wurtzite AlN (P63mc), Si on Al's site next to Zr on Al's site, charge +1, spin 1/2, about C1 symmetry; PBEsol on HSE06 geometries; total spin population on the Al atoms: 0.20 electrons; total spin population on the N atoms: 0.25 electrons; total spin population on the Si atoms: 0.01 electrons; total spin population on the Zr atoms: 0.54 electrons
nickel monoaluminide (Pm-3m), (110) cleavage with Cu replacing Ni atoms at the fracture plane, 2.16 Cu per nm² or 1 per 4 primitive cells of the plane, neutral cell, cut between atomic planes 2.02 Å apart, with Ni and Al outermost on both sides; r²SCAN (remark: not checked against measurements); change in rigid work of separation per Cu atom relative to the pure crystal: -0.40 eV; σ<sub>max</sub> of the rigid traction–separation curve: 27.3 GPa; relative change in cohesive strength (peak traction) vs. the pure crystal: -2.5 %